Computed values

bare NiAl(110), ordered monolayer of the amine C12H27N (R-NH2 → RNH2*, R = dodecyl), 4.33 molecules per nm², 1 per cell by rev-vdW-DF2 (remark: this kind of calculation missed its lab check; such tilts were far too large) => angle between the chain axis and the surface normal 39 deg
OH-terminated amorphous SiO2 (4.1 OH nm⁻²), etch step (*O)SiCl3 + Cl2(g) → *OCl + SiCl4(g) (Cl2 breaking the last Si-O back bond; once the site has reacted with 2 HCl), 1.45 nm² slab cell, reaction at the Si with starting bonds of 1.61 Å to O and 2.01, 2.03 and 2.04 Å to Cl, of which the 1.61 Å one is cleaved by HSE06-D3(BJ)//r2SCAN+rVV10 with a CCSD(T) cluster correction (remark: not checked against measurements; one patch of a glass that a learned potential made; one site of one small amorphous model; the surface is metastable, as it has a lower form) => binding energy of the reactant to the surface (negative if bound) -0.23 eV, relative energy of the separated products (separated reactants = 0) 1.57 eV, ΔE (separated reactants → adsorbed products) 1.16 eV, E_des of the gaseous product 0.41 eV
GaN(0001) with three F for every four top Ga atoms, reaction Ga* + F* + SiBr4(g) → GaBr* + SiFBr3(g) at a top Ga atom (originally bonded to 3 N and 3 F), 1.40 nm^2 surface supercell by rev-vdW-DF2//r2SCAN+rVV10 (remark: not checked against measurements; the polar slab has an unscreened field) => energy of reaction for ligand uptake -1.18 eV
OH-terminated amorphous HfO2 (6.7 OH nm⁻²), surface Hf atom (bonded to 6 O, and to N of the adsorbate; 3.2 Å below the adsorbate-free surface's top heavy atom) beside intact adsorbed SiH2(NMe2)2, adsorbed at a surface density of 0.84 × 10¹⁴ per cm² by r2SCAN+rVV10 (remark: one small patch, and a learned potential made the glass) => d_min(Hf–O) 2.02 Å, longest Hf–O bond 2.29 Å, Hf–N(ads) bond length 2.64 Å